Calculated properties

tetragonal Cs2RhF4Cl2 (I4/mmm, tetragonal) by r2SCAN+D3(BJ)-ATM → largest spin moment on one atom 0.666 μB
tetragonal LiFeCl4 (I-4, tetragonal) by optB88-vdW+U → largest spin moment on one atom 4.026 μB
GdFe2B2 (I4/mmm), (101) surface, 10.0 Å film by r2SCAN meta-GGA → largest spin moment on one atom 6.969 μB
hexagonal LaHCl2 (P63/mmc, hexagonal), neutral lanthanum vacancy, 32 atoms per supercell by DFT-LDA (remark: doubtful: differences from other cells or methods may come from unequal k-meshes, smearings or other settings) → largest spin moment on one atom 0.216 μB